1. TaC [Fm-3m], Ar migration by the interstitial mechanism, at rest Ar takes a site of C and pushes that atom out, at the highest saddle for diffusion in three dimensions, Ar next to 4 C and 4 Ta: r2SCAN vibrational energy ħω of Ar in the fixed host (lower of two modes across the path) 53 meV, vibrational energy ħω of Ar in the fixed host (higher of two modes across the path) 53 meV
2. tantalum heminitride [P-31m], migration of the Ar interstitial, rate-limiting transition state for 3D diffusion, Ar with 4 Ta and 3 N neighbors: r2SCAN vibrational energy ħω of Ar in the fixed host (lower of two modes across the path) 44 meV, vibrational energy ħω of Ar in the fixed host (higher of two modes across the path) 59 meV
3. Sc-Al compound ScAl [Pm-3m], interstitial Ar, preferred site, Ar with 2 Al and 4 Sc as neighbors, host Al displaced from regular lattice positions: r2SCAN vibrational energy ħω of Ar in the fixed host (lowest of three modes) 29 meV, vibrational energy ħω of Ar in the fixed host (middle of three modes) 30 meV, vibrational energy ħω of Ar in the fixed host (highest of three modes) 30 meV